DFT results

crystal, space group, system, theory, plasma frequency ω_p of the free electrons [eV]
BaPd2P4, I4/mmm, -, "r2SCAN, from the optical spectrum", 2.92
Ti2Sr2O5, "P4/mmm, #123", -, "r2SCAN, from the optical spectrum", 3.29
Cu3AsS4, "P-43m, #215", -, "r2SCAN, from the optical spectrum", 2.20
Au3CaP2, "P6_3/mmc, #194", "wavelength: 633, thickness: 10", "PBEsol, from the optical spectrum", 3.86
IrK2Se6, "R-3, #148", -, "r2SCAN+rVV10, from the optical spectrum", 1.48
BeBaP, "P-6m2, #187", "wavelength: 800, thickness: 10", "PBEsol, from the optical spectrum", 4.01
CdMgCa, "P4/nmm, #129", "wavelength: 800, thickness: 10", "PBEsol, from the optical spectrum", 5.38
Hf3K2Se3S3, "Cm, #8", "wavelength: 633, thickness: 10", "r2SCAN+rVV10, from the optical spectrum", 3.35
In5LiNa, "P4/mmm, #123", -, "r2SCAN, from the optical spectrum", 7.18
Pd3Si, "R-3c, #167", -, "r2SCAN, from the optical spectrum", 2.19
HfLuN2, "R-3m, #166", -, "r2SCAN, from the optical spectrum", 6.71
KTe3, "Cmcm, #63", "wavelength: 633, thickness: 10", "PBE, from the optical spectrum", 7.12
ordered K0.5Na0.5Bi, "P4/mmm, #123", -, "r2SCAN+rVV10, from the optical spectrum", 6.90
Bi2BaSb, "P4_2/mmc, #131", -, "r2SCAN, from the optical spectrum", 4.43
SnMg3, "I4/mmm, #139", -, "r2SCAN, from the optical spectrum", 7.41
Nb2Se, "P4/nmm, #129", -, "r2SCAN+rVV10, from the optical spectrum", 2.97